Simulation summary

| Compound | Space group | System | Method | Remark | Result |
|---|---|---|---|---|---|
| β-silicon nitride | - | hydrogen–titanium defect pair (H_i–Ti_Si), charge +1, atom: Ti with 4 N at 1.85 to 2.00 Å and 1 H at 2.27 Å, part of the defect | PBEsol ΔSCF on r2SCAN geometries | such values missed their lab check, which had only other elements; less sure, as charge may have moved towards the hole | Ti 2p core-level binding energy shift relative to substitutional Ti on the Si site in charge state 0 0.69 eV |
| monoclinic HfO2(010) sandwiched between TiN(001) electrodes with an excess of 3.7 O atoms/nm² | - | Ti atom (bonded to 2 O at 1.93 to 2.21 Å and 4 N at 2.02 to 2.25 Å; bonded to the added O; in the electrode's outer plane) at O on N's site (in the electrode's outer plane) in a stack | LAK ΔSCF on r2SCAN geometries | atoms' shifts narrowly missed their lab check; one small model of the interface | XPS binding-energy shift of Ti 2p from the same atom's defect-free value 0.01 eV |
| TiN(111)/Hf0.5Zr0.5O2 (orthorhombic)/TiN(111) + 5.6 O/nm² | - | Ti atom (bonded to 3 N at 2.07 to 2.10 Å and 2 O at 2.15 to 2.37 Å; 2.1 Å from the defect's centre; in the electrode's outer plane that the polarization points away from) at an O vacancy (1.3 Å outside the electrode's outer plane that the polarization points away from) in a stack | r2SCAN ΔSCF | atoms' shifts narrowly missed their lab check; one small model of the interface; the oxide has a head-to-head domain wall | XPS binding-energy shift of Ti 2p from the same atom's defect-free value -0.24 eV |
| anatase (titania) | - | titanium-site bismuth, charge +1, atom: Ti with 6 O at 1.92 to 2.00 Å, 4.9 Å from the defect | r2SCAN ΔSCF | such values missed their lab check, which had only other elements | Ti 2p core-level shift (CLS) referenced to the ideal bulk crystal 0.08 eV; initial-state Ti 2p binding-energy shift with respect to the pristine crystal 0.08 eV; core-hole screening component of the titanium 2p XPS chemical shift vs. the defect-free crystal 0.00 eV |
| tetragonal SrTiO3 | I4/mcm | vacancy of Ti, charge -4, atom: Ti with 6 O at 1.78 to 2.05 Å, 3.9 Å from the defect | HSE06 ΔSCF on r2SCAN geometries | such values missed their lab check, which had only other elements | Ti 2p core-level shift (CLS) referenced to the ideal bulk crystal -0.55 eV |
| a-HfO2/a-SiO2 between TiN(001) electrodes with 1.7 extra O atoms per nm² | - | Ti atom (bonded to 5 N at 2.08 to 2.15 Å and 1 O at 2.14 Å; bonded to the added O; 2.1 Å into the electrode from the electrode's outer plane against the amorphous SiO2) at O on N's site (4.2 Å into the electrode from the electrode's outer plane against the amorphous HfO2) in a stack | PBEsol ΔSCF on r2SCAN geometries | atoms' shifts narrowly missed their lab check; one small model of the interface | XPS binding-energy shift of Ti 2p from the same atom's defect-free value -0.02 eV; initial-state component of the Ti 2p CLS vs. the same atom in the defect-free cell 0.06 eV; final-state contribution to the Ti 2p core-level shift relative to the same atom without the defect -0.08 eV |
| monoclinic ZrO2(010) sandwiched between TiN(001) electrodes with an excess of 5.5 O atoms/nm² | - | Ti atom (bonded to 1 O at 1.85 Å and 5 N at 2.11 to 2.34 Å; 2.0 Å from the defect's centre; in the electrode's outer plane) at an O vacancy (2.0 Å into the monoclinic ZrO2(010) from the electrode's outer plane) in a stack | PBEsol ΔSCF on r2SCAN geometries | atoms' shifts narrowly missed their lab check; one small model of the interface; includes a wider rearrangement of the stack; atoms move off their sites; the defect has rebonded away from its first site | XPS binding-energy shift of Ti 2p from the same atom's defect-free value 0.01 eV; initial-state component of the Ti 2p CLS vs. the same atom in the defect-free cell -0.08 eV; final-state contribution to the Ti 2p core-level shift relative to the same atom without the defect 0.09 eV |